According to RPBE, diffusion of the interstitial F along the (211) twin boundary in C11b MoSi2 (remark: not checked against measurements; some host atoms leave their sites in the lowest form) has a segregation energy from the same defect in bulk MoSi2 (negative if bound) of -2.82 eV. At the hybrid DFT (HSE06) level, the F-for-O substitution in amorphous In-Zn oxide with 1 In to every 3 Zn (at the oxygen position bound to zinc at 1.98, 2.03 and 2.04 Å and to indium at 2.06 Å before defect formation) (remark: a learned potential made the glass; not checked against measurements; one site in one model) shows a Fermi level, counted upwards from the conduction band minimum, at which the ion takes two electrons and parts into a neutral O vacancy and a distant ion (charge +1) of 0.88 eV. At the RPBE//rev-vdW-DF2 level, the reaction H2* → 2 H* on Rh(211) precovered with 2.2 hfac per nm² (1.78 nm² cell, hfac: hexafluoroacetylacetonate) (remark: the search may have missed a lower arrangement of the layer; the clean surface's cell may differ in width) shows an energy of the transition state less that on the clean surface, both relative to the gas of 0.51 eV. At the DFT (r2SCAN) level, a pair made of a substitutional In dopant and the Cr interstitial in diamond cubic Si (ground-state configuration in each charge state) shows a relaxation volume (charge +1, Fermi level at the valence band top) of 17.6 Å³, a relaxation volume (charge +1, Fermi level at the conduction band bottom) of 14.7 Å³, a slope of the formation energy with tensile biaxial strain in the (001) plane (charge +1, Fermi level at the valence band top, minimum over orientations) of -154 meV/%, a slope of the formation energy with tensile biaxial strain in the (001) plane (charge +1, Fermi level at the valence band top, maximum over orientations) of -95 meV/%, a slope of the formation energy with tensile strain under uniaxial stress along [110] (charge +1, Fermi level at the valence band top, minimum over orientations) of -90 meV/% and a slope of the formation energy with tensile strain under uniaxial stress along [110] (charge +1, Fermi level at the valence band top, maximum over orientations) of -15 meV/%. At the BEEF-vdW on rev-vdW-DF2 geometries level, an ordered monolayer of the alcohol C12H26O (R-OH → RO* + ½ H2, R = dodecyl) on (0001) face of bare cobalt (molecular coverage 4.76 nm⁻², 1 per periodic cell) (remark: this kind of calculation missed its lab check; such changes were mostly too negative) shows a change in work function on coating of -1.95 eV. At the finite-field PBEsol level, those unreacted O-H bonds that were held in place (3 per cell) around the step O-H* + SiCl4 → O-SiCl3* + HCl on hydroxylated m-HfO$_{2}$($\bar{1}$11) surface (OH coverage: 2.3 nm⁻² terminal, 2.3 nm⁻² bridging) (supercell cross-section 1.3 nm²) (remark: not checked against measurements; the product may have lower forms; each bond is taken as a local mode) shows a summed infrared intensity of their stretches (after the step, field normal to the surface) of 55 km/mol. According to DFT (r2SCAN), an O atom (bonded to 3 Ga at 1.82 to 2.02 Å) in In-Ga-Zn oxide (amorphous, 2:3:1 metal atomic ratio) (pristine, quenched model 4) (remark: such values missed their lab check; a learned potential made the glass) has a quadrupole coupling C_Q of ¹⁷O of 3.86 MHz and a field-gradient asymmetry η of 0.69. According to RPBE//r2SCAN+rVV10, the etch step (*N)3Si(NH2) + HF(g) + H2O(g) → (*N)2SiF(NH2) + *NH + H2O(g) (HF breaking the Si-N back bond, with H2O as the proton's relay) on amorphous Si$_{3}$N$_{4}$ substrate covered with NH$_{2}$ at 4.3 per nm² and NH at 4.3 per nm² (four-coordinate Si site, Si-N = 1.72/1.75/1.77/1.77 Å in the initial state, 1.77 Å bond dissociates, 1.16 nm² periodic cell) (remark: not checked against measurements; a proton is already shared or passed in the adsorbed state; one patch of a glass that a learned potential made; one site of one small amorphous model; the surface is metastable, as it has a lower form) has a co-adsorption energy of both molecules before reaction (negative if bound) of -0.86 eV. According to hybrid DFT (HSE06), Ga on Hf's site next to a vacancy of O in HfZrO4 (Pc) (polar orthorhombic phase, Hf and Zr in alternate (001) planes, charge 0, spin 1/2, on the O site with 2 Hf and 1 Zr at a mean 2.11 Å, about C1 symmetry, nucleus: O with 1 Ga at 1.99 Å and 2 Zr at 2.01 to 2.13 Å, 1.99 Å from the atom with the most spin) (remark: this charge is never the stable one) has a principal ¹⁷O hyperfine value (smallest in size) of -23.1 MHz, a principal ¹⁷O hyperfine value (middle in size) of -23.2 MHz, a principal ¹⁷O hyperfine value (largest in size) of -41.6 MHz and a core-polarization part of the isotropic ¹⁷O hyperfine coupling of 4.61 MHz. At the r2SCAN on HSE06 geometries level, a substitutional Mn dopant in Ge-I (at the measured lattice, charge -2, spin 5/2, about Td symmetry, nucleus: Ge with 4 Ge at 2.44 to 2.45 Å, 6.19 Å from the atom with the most spin, mean of 12 alike) (remark: the isotropic part lacks core polarization) shows an isotropic ⁷³Ge hyperfine coupling a of -1.95 MHz and an axial ⁷³Ge hyperfine coupling b (A∥ = a + 2b) of -0.11 MHz. At the transition-state theory on rev-vdW-DF2//r2SCAN+rVV10 level, the reaction C2H5* + H* → C2H6(g) (recombinative desorption) at two top atoms that face each other across a trough (Ga-C2H5 and N-H) on otherwise adsorbate-free GaN(10$\bar{1}$0) surface (periodic surface cell, 1.32 nm²) (remark: r2SCAN+rVV10 missed its lab check on barriers) shows a log10 of the rate constant of crossing the barrier in s⁻¹ (from the start of the path, 700 °C) of 6.2, a log10 of the rate constant of crossing the barrier in s⁻¹ (from the start of the path, 900 °C) of 7.4 and a log10 of the rate constant of crossing the barrier in s⁻¹ (from the start of the path, 1100 °C) of 8.2. At the TASK on r2SCAN geometries level, Bi-doped Si$_{3}$Ge (P-4m2, 3.12% of Ge sites substituted, 3.8×10²⁰ cm⁻³) (ordered alloy phase, periodic dopants in the neutral charge state, undoped r2SCAN lattice vectors, spin-orbit effects omitted) (remark: the same calculation in HSE06 missed its lab check) shows an optical effective mass along c (undoped host with as many electrons in rigid bands) of 0.345 m_e and an optical effective mass perpendicular to c (undoped host with as many electrons in rigid bands) of 0.496 m_e. According to hybrid DFT (HSE06), interstitial oxygen near the interface between amorphous HfO$_{2}$ and the underlying amorphous Al$_{2}$O$_{3}$ (1.5 Å from interface 1 in a-Al$_{2}$O$_{3}$, bonded to 2 O for q = +2 and to 2 Al + 1 Hf for q = -2) (remark: one site in one model; a metastable level; the glass itself may hold the carrier; this method missed its lab check; includes rebonding) has a vertical level above valence band of amorphous HfO2 (charge +1 to 0) of 3.01 eV, a relaxation energy after the vertical transition (charge +1 to 0) of 2.94 eV and a mass-weighted displacement ΔQ between the charge states (+1/0) of 7.9 amu^½ Å. At the optB88-vdW//rev-vdW-DF2 level, the reaction Ni(CH2CHCH2)* → Ni* + CH2CHCH2* on Si-terminated NiSi2(111) precovered with 15.6 Ni per nm² (cell cross-section 1.15 nm^2) (remark: this method puts whole depositions too far uphill) shows a reaction energy (each species adsorbed separately) of 0.60 eV. At the TASK on r2SCAN+rVV10 geometries level, (001)-oriented polar orthorhombic Hf$_{0.5}$Zr$_{0.5}$O$_{2}$ (space group Pca2_1) between short-circuited (110)-oriented molybdenum electrodes (8 cation planes thick, ordered alloy, bcc Mo strained to fit the film, abrupt single-domain model, polarization counted from cubic fluorite, with 1/2 O added for each outermost cation at its top interface, at the top electrode) (remark: the same calculation in r2SCAN+rVV10 missed its lab check; includes any change in the interface's bonding) shows a change in the electron barrier on polarization switching (pointing away from the electrode minus toward it) of -0.19 eV. At the r2SCAN+rVV10 level, Pca2₁ ZrO$_{2}$ with 6.25% Mg on cation sites, compensated by vacancies on 3.12% of O sites (coherent with the (111) plane of the polar phase at +2% biaxial strain, in its own most stable orientation, one SQS supercell (Zr$_{30}$Mg$_{2}$O$_{62}$)) (remark: the best-oriented polar phase is strongly distorted) shows a mean Bader charge of Mg of 1.76 e, a mean Bader charge of Zr of 2.69 e and a mean Bader charge of O of -1.36 e.